{"formula": "Zr5Al3S", "sg": "P63/mcm", "xc": "r²SCAN", "Zr 4d PDOS at EF (states/eV/Zr atom)": 0.84, "Al 3p PDOS at EF (states/eV/Al atom)": 0.20, "S 3p PDOS at EF (states/eV/S atom)": 0.065}
{"formula": "C12H18N8O2", "sg": "P-1", "xc": "r2SCAN+rVV10", "average QTAIM atomic volume of C [Å³]": 8.4, "average QTAIM atomic volume of H [Å³]": 4.3, "average QTAIM atomic volume of O [Å³]": 15.4, "average QTAIM atomic volume of N [Å³]": 18.0}
{"formula": "TiTa2NbC4", "sg": "P2/m", "xc": "r²SCAN", "width of the hyperbolic region [eV]": 0.00, "average interband dielectric loss factor ε″ over the 800–2500 nm band": 12}
{"formula": "SmPr4N5", "sg": "I4", "xc": "r²SCAN", "average volume per atom [Å³ per atom]": 17.4}